First-principles data

DD-PBE0 on HSE06 geometries gives a vacant strontium site (Va(Sr)) in antiferrodistortive strontium titanium oxide (charge -1, spin 1/2, about C1 symmetry, nucleus: Sr with 12 O at 2.62 to 2.87 Å, 2.72 Å from the atom with the most spin) (remark: this charge is never the stable one; some of the distortion may be the host's own) a ⁸⁷Sr quadrupolar coupling constant C_Q of 5.60 MHz and a Voronoi atomic spin population ρ of -0.004 electrons.